DFT results

YAu4P2F (Pmmn) was studied in r2SCAN+rVV10, where its computed band gap equals 0.00 eV.